Calculated properties

Compound & Symmetry & Case & Theory & Remark & Result \\
\hline
non-crystalline In–Ga–Zn oxide with [In]:[Ga]:[Zn] = 5:1:6 & - & Zn atom (bonded to 5 O at 1.95 to 2.38 Å), defect-free, quenched sample 7 & DFT-r2SCAN & such values missed their lab check; a learned potential made the glass & quadrupole coupling C_Q of ⁶⁷Zn -14.8 MHz; field-gradient asymmetry η 0.63 \\
H$_2$(ads) on Ru(10$\bar{1}$5) at a preadsorbed DMBD coverage of 1.8 nm⁻² & - & 1.69 nm² cell, dmbd: 2,3-dimethylbutadiene & r²SCAN+rVV10//rev-vdW-DF2 & the same calculation in rev-vdW-DF2 missed its lab check on clean surfaces; an adsorbed state may be short-lived; it may split as it lands & adsorption energy (negative if bound) -0.71 eV \\
tantalum disilicide & #180 & P at an interstitial site, under 1 bar each of PH3 and H2, if no compound forms & DFT-r2SCAN & not checked against measurements & log10 of the solubility in P atoms per host atom (100 °C) -54.7; log10 of the solubility in P atoms per host atom (400 °C) -30.2; log10 of the solubility in P atoms per host atom (800 °C) -18.8 \\
bare monoclinic ZrO2(-111) & - & N atom (bonded to 3 H, and to Zr of the surface; donating an H bond to O) of intact adsorbed NH3, coverage 0.75 per nm² & r²SCAN ΔSCF on r²SCAN+rVV10 geometries & its lab check passed, but had no case like this & core-level N 1s binding energy (from the vacuum level of the adsorbate-free surface, calibrated to one measured line) 405.48 eV \\
zirconium silicate & #141 & pair made of H at an interstitial site and P at the Si position, charge -1, spin 1/2, about C1 symmetry, nucleus: O with 1 Si at 1.61 Å and 2 Zr at 2.19 to 2.20 Å, 2.2 Å from the atom with the most spin & DFT-HSE06 & this charge is never the stable one & isotropic ¹⁷O hyperfine coupling a 5.94 MHz; axial ¹⁷O hyperfine coupling b (A∥ = a + 2b) -1.86 MHz; net spin on the atom (in its Voronoi cell) 0.040 electrons; net s spin on the atom (in its PAW sphere) -0.001 electrons; net p spin on the atom (in its PAW sphere) 0.002 electrons \\
the reaction Cu(hfac)(cod)* → Cu(cyclo[CCH2CH2CHCHCH2CH2CH])(hfac)* + H* on Al-terminated θ-CuAl2(001) precovered with 1.6 CH3CH(CH2)CH3 per nm² & - & 1.83 nm² cell, cod: 1,5-cyclooctadiene, hfac: hexafluoroacetylacetonate & RPBE//rev-vdW-DF2 & the surface itself rearranges; an adsorbed state may be short-lived; it may split as it lands; the layer has a lower arrangement that the search missed; the barrier may be too high, as the path starts above the reactants' lowest state; the barrier may be too low, as DFT didn't follow the whole path & activation barrier from the adsorbed reactant 0.89 eV \\
single Zr atom on suspended single-layer GaS with one V_S in the top face & - & - & r²SCAN+rVV10 & this method missed its lab check; a lower state that displaces an atom of the sheet isn't counted & binding energy (at its deepest site, against the free atom, positive if bound) 4.80 eV; energy relative to bulk Zr (at its deepest site) 1.16 eV; energy relative to an adatom on the pristine sheet (at its deepest site) -1.79 eV \\
the gas-phase dissociation Cr(C6H6)(CO)2 → Cr(CO)2 + C6H6 & - & - & B2GP-PLYP-D3(BJ)//ωB97X-D3(BJ) & not checked against measurements; a ground state's spin is unsure; spin-contaminated & bond dissociation energy at 0 K 2.28 eV \\